Computed values

Within r²SCAN+rVV10, α-bismuth(I) bromide is found to have a rms displacement along one axis at 298 K (Bi) of 0.138 Å and a rms displacement along one axis at 298 K (Br) of 0.157 Å.
HgZnS2 (#26) was studied in DFT-r2SCAN, where its rms displacement along one axis at 298 K (Hg) equals 0.162 Å, its rms displacement along one axis at 298 K (Zn) equals 0.126 Å and its rms displacement along one axis at 298 K (S) equals 0.117 Å.
Ga7S10 (#155) was studied in DFT-r2SCAN, where its rms displacement along one axis at 298 K (Ga) equals 0.102 Å and its rms displacement along one axis at 298 K (S) equals 0.107 Å.
ScInO3 (#148) was studied in DFT-r2SCAN, where its rms displacement along one axis at 298 K (Sc) equals 0.065 Å, its rms displacement along one axis at 298 K (In) equals 0.063 Å and its rms displacement along one axis at 298 K (O) equals 0.074 Å.
Cs2KMn(CN)6 (#14) was studied in DFT-r2SCAN, where its rms displacement along one axis at 298 K (Cs) equals 0.218 Å, its rms displacement along one axis at 298 K (K) equals 0.178 Å, its rms displacement along one axis at 298 K (Mn) equals 0.157 Å, its rms displacement along one axis at 298 K (C) equals 0.185 Å and its rms displacement along one axis at 298 K (N) equals 0.238 Å.
Within DFT-r2SCAN, YAgOTe (#129) is found to have a rms displacement along one axis at 298 K (Ag) of 0.135 Å, a rms displacement along one axis at 298 K (Y) of 0.079 Å, a rms displacement along one axis at 298 K (O) of 0.083 Å and a rms displacement along one axis at 298 K (Te) of 0.099 Å.
Within DFT-r2SCAN, Fe6Ge5 (C2/m) is found to have a rms displacement along one axis at 298 K (Fe) of 0.080 Å and a rms displacement along one axis at 298 K (Ge) of 0.080 Å.
Within r²SCAN+rVV10, HgI2-type zinc dichloride is found to have a rms displacement along one axis at 298 K (Zn) of 0.148 Å and a rms displacement along one axis at 298 K (Cl) of 0.153 Å.
Within DFT-r2SCAN, BaMg2Ga2N4 (#8) is found to have a rms displacement along one axis at 298 K (Ba) of 0.081 Å, a rms displacement along one axis at 298 K (Mg) of 0.074 Å, a rms displacement along one axis at 298 K (Ga) of 0.064 Å and a rms displacement along one axis at 298 K (N) of 0.072 Å.
Within DFT-r2SCAN, La2Zn2SbAsO2 (#99) is found to have a rms displacement along one axis at 298 K (La) of 0.083 Å, a rms displacement along one axis at 298 K (Zn) of 0.115 Å, a rms displacement along one axis at 298 K (Sb) of 0.099 Å, a rms displacement along one axis at 298 K (As) of 0.101 Å and a rms displacement along one axis at 298 K (O) of 0.089 Å.
Within DFT-r2SCAN, W5Si3-type Cr5Si3 is found to have a rms displacement along one axis at 298 K (Cr) of 0.061 Å and a rms displacement along one axis at 298 K (Si) of 0.063 Å.
CaIn (Pm-3m) was studied in DFT-r2SCAN, where its rms displacement along one axis at 298 K (Ca) equals 0.123 Å and its rms displacement along one axis at 298 K (In) equals 0.141 Å.
Within r²SCAN+U, Mn3B7O13F (#161) is found to have a rms displacement along one axis at 298 K (Mn) of 0.078 Å, a rms displacement along one axis at 298 K (B) of 0.063 Å, a rms displacement along one axis at 298 K (O) of 0.068 Å and a rms displacement along one axis at 298 K (F) of 0.104 Å.
epsilon-NiIn (#191) was studied in DFT-r2SCAN, where its rms displacement along one axis at 298 K (Ni) equals 0.078 Å and its rms displacement along one axis at 298 K (In) equals 0.087 Å.
MgSnTeO6 (#163) was studied in DFT-r2SCAN, where its rms displacement along one axis at 298 K (Mg) equals 0.069 Å, its rms displacement along one axis at 298 K (Sn) equals 0.053 Å, its rms displacement along one axis at 298 K (Te) equals 0.048 Å and its rms displacement along one axis at 298 K (O) equals 0.069 Å.
Within DFT-r2SCAN, Fe3SnGe (R-3m) is found to have a rms displacement along one axis at 298 K (Fe) of 0.078 Å, a rms displacement along one axis at 298 K (Sn) of 0.081 Å and a rms displacement along one axis at 298 K (Ge) of 0.080 Å.
Within DFT-r2SCAN, copper oxoselenite (#198) is found to have a rms displacement along one axis at 298 K (Cu) of 0.093 Å, a rms displacement along one axis at 298 K (Se) of 0.091 Å and a rms displacement along one axis at 298 K (O) of 0.119 Å.
ScB4 (P4/mbm) was studied in DFT-r2SCAN, where its rms displacement along one axis at 298 K (Sc) equals 0.086 Å and its rms displacement along one axis at 298 K (B) equals 0.066 Å.
Within DFT-r2SCAN, samarium oxide fluoride (#166) is found to have a rms displacement along one axis at 298 K (Sm) of 0.063 Å, a rms displacement along one axis at 298 K (O) of 0.074 Å and a rms displacement along one axis at 298 K (F) of 0.088 Å.
Within DFT-r2SCAN, PrNi2 (Fd-3m) is found to have a rms displacement along one axis at 298 K (Pr) of 0.100 Å and a rms displacement along one axis at 298 K (Ni) of 0.088 Å.
Within DFT-r2SCAN, YZrO3 (#5) is found to have a rms displacement along one axis at 298 K (Y) of 0.061 Å, a rms displacement along one axis at 298 K (Zr) of 0.066 Å and a rms displacement along one axis at 298 K (O) of 0.075 Å.
Within DFT-r2SCAN, GdY7O12 (#24) is found to have a rms displacement along one axis at 298 K (Gd) of 0.062 Å, a rms displacement along one axis at 298 K (Y) of 0.063 Å and a rms displacement along one axis at 298 K (O) of 0.075 Å.
Within r²SCAN+U, rutile MoO2 (P42/mnm) is found to have a rms displacement along one axis at 298 K (Mo) of 0.051 Å and a rms displacement along one axis at 298 K (O) of 0.069 Å.
Within DFT-r2SCAN, Y10Mn13C18 (I-43m) is found to have a rms displacement along one axis at 298 K (Y) of 0.061 Å, a rms displacement along one axis at 298 K (Mn) of 0.062 Å and a rms displacement along one axis at 298 K (C) of 0.070 Å.